Calculated properties

| formula | case | functional | remark | result |
|---|---|---|---|---|
| F⁻ attack on a Si(OH)2F-OSiH3 cluster representing SiO2 with Si–O bond rupture in aqueous medium | 4 extra explicit H2O, [etchant] = 1 M, associative pathway | DLPNO-CCSD(T)/CBS//B3LYP-D4 plus ωB97M-V/SMD solvation | this method missed its lab check | Gibbs free energy of the reactant complex relative to the separated reactants at 25 °C 5.0 kJ/mol; Gibbs free energy of the first transition state (Si-F bond formation) relative to the separated reactants at 25 °C 21.8 kJ/mol; Gibbs free energy of the intermediate (adduct) relative to the separated reactants at 25 °C 0.0 kJ/mol; G(TS2) − G(separated reactants) for the Si–O bond-breaking step at 25 °C 61.9 kJ/mol; G_rel of the product complex (25 °C, reference: infinitely separated reactants) 24.2 kJ/mol |
| H3PO4-mediated Ta–O bond scission in the Ta2O5 model cluster TaO(OH)2-OTaO(OH)2 in water | 2 additional explicit H₂O, etchant at 1 mol L⁻¹, path starting with binding of the new group at the metal center | LC-ωPBE-D3(BJ)/SMD//B3LYP-D4 | this method missed its lab check; includes the metal's uptake of water; the metal may hold too few waters; forms with a further bridge, which can be much lower, were left out | Gibbs free energy of the reactant complex relative to the separated reactants at 25 °C -63.5 kJ/mol; Gibbs free energy of the first transition state (Ta-O bond formation) relative to the separated reactants at 25 °C -58.5 kJ/mol; G(first intermediate) − G(separated reactants) at 25 °C (intermediate with the bond intact and a new non-water group on the metal) -105.5 kJ/mol; Gibbs free energy change ΔG on going from the separated reactants to the second TS (Ta–O bond formation) at 25 °C -100.3 kJ/mol; free energy of intermediate 2, with the bond unbroken and a new non-aqua ligand on the metal centre, relative to the isolated reactants at 25 °C -128.4 kJ/mol; ΔG(TS3, Ta–O cleavage) vs. separated reactants at 25 °C -56.9 kJ/mol |
| HCl-mediated Al–Sb bond scission in the AlSb model cluster Al(OH)2(H2O)-SbH2 in water | pathway with the new ligand coordinating to the metal first, 3 additional explicit waters, preformed etchant complex at 1 mol/L | ωB97M-V/SMD//B3LYP-D4 | this method missed its lab check; includes the metal's uptake of water; the metal may hold too few waters | Gibbs free energy of the reactant complex relative to the separated reactants at 25 °C -35.9 kJ/mol; G(TS2) − G(separated reactants) for the Al–Sb bond-breaking step at 25 °C -1.9 kJ/mol; Gibbs energy of the second intermediate relative to the separated reactants (with the bond broken and a new group other than water on the metal, 25 °C) -30.6 kJ/mol; Gibbs energy ΔG of transition state 3 (hydrogen transfer step) with respect to infinitely separated reactants at 25 °C -19.0 kJ/mol |
| the aqueous cleavage of the Ta-N bond of TaO(OH)2-NHTaO(OH)2 (a cluster model of the oxidised surface of a nitride of Ta) by water | 3 further explicit waters, in pure water, hydrolysis | LC-ωPBE-D3(BJ)/SMD//B3LYP-D4 | this method missed its lab check; includes the metal's uptake of water; the metal may hold too few waters; forms with a further bridge, which can be much lower, were left out | Gibbs free energy of the reactant complex relative to the separated reactants at 25 °C -129.6 kJ/mol; activation free energy ΔG‡ for breaking the Ta-N bond at 25 °C (referenced to infinitely separated reactants) -81.1 kJ/mol; G_rel of the product complex (25 °C, reference: infinitely separated reactants) -171.0 kJ/mol |
| aqueous cleavage of the Ge-O bond of GeH2(GeH3)-OH (a cluster model of germanium) by water | 3 additional explicit water molecules, pure water, associative mechanism | ωB97M-V/C-PCM//B3LYP-D4 | this method missed its lab check | Gibbs free energy of the reactant complex relative to the separated reactants at 25 °C 15.6 kJ/mol; Gibbs free energy of the intermediate (adduct) relative to the separated reactants at 25 °C 108.5 kJ/mol; G_rel of the product complex (25 °C, reference: infinitely separated reactants) 17.3 kJ/mol |
| aq. H2O2 oxidation of Zn(OH)(H2O)2-SH (Zn-S bond, ZnS cluster model) | 3 additional explicit water molecules, 1 M etchant, stepwise oxidation | r²SCAN-D4/SMD//B3LYP-D4 | this method missed its lab check; includes the metal's uptake of water; the metal may hold too few waters | Gibbs free energy of the reactant complex relative to the separated reactants at 25 °C -17.4 kJ/mol; ΔG‡(TS1) vs. separated reactants (Zn–O formation + H transfer, 25 °C) 7.0 kJ/mol; intermediate free energy referenced to the free reactants (bond not yet broken, entering group other than water bonded to the metal, 25 °C) -13.0 kJ/mol; Gibbs energy of the second transition state relative to the separated reactants (Zn-O forms, S-O forms, Zn-S breaks, O-O breaks and H transfer, 25 °C) 53.9 kJ/mol; G_rel of the product complex (25 °C, reference: infinitely separated reactants) -169.8 kJ/mol |
| aqueous cleavage of the Sn-O bond of Sn(OH)3-OZn(OH)(H2O)2 (a cluster model of an oxide of In, Ga, Zn or Sn, such as IGZO or ITO) by HF with H3O⁺ | pathway with the new ligand coordinating to the metal first, 3 additional explicit waters, preformed etchant complex at 1 mol/L | ωB97M-V/C-PCM//B3LYP-D4 | this method missed its lab check; includes the metal's uptake of water; the metal may hold too few waters; forms with a further bridge, which can be much lower, were left out | Gibbs free energy of the reactant complex relative to the separated reactants at 25 °C -182.3 kJ/mol; Gibbs free energy of the first transition state (Sn-F bond formation) relative to the separated reactants at 25 °C -155.4 kJ/mol; free energy of intermediate 2, with the bond unbroken and a new non-aqua ligand on the metal centre, relative to the isolated reactants at 25 °C -180.6 kJ/mol |
| In-As bond breaking by OH⁻(aq) in InAs modeled as an In(OH)2(H2O)-AsH2 cluster | with 1 more explicit water and 1 M etchant, by hydrolysis | ωB97M-V/SMD//B3LYP-D4 | this method missed its lab check; includes the metal's uptake of water; the metal may hold too few waters; with so few waters the separated reactants lie too high, so the etchant seems too reactive | Gibbs free energy of the reactant complex relative to the separated reactants at 25 °C -50.5 kJ/mol; free energy of TS1 with respect to the isolated reactants, In-As rupture, 25 °C 53.1 kJ/mol; free energy of the intermediate referenced to the isolated reactants, bond broken with no new group other than water on the metal, T = 25 °C 45.3 kJ/mol; relative Gibbs energy of TS2 (hydrogen transfer, 25 °C, separated reactants as zero) 56.9 kJ/mol; G_rel of the product complex (25 °C, reference: infinitely separated reactants) -7.0 kJ/mol |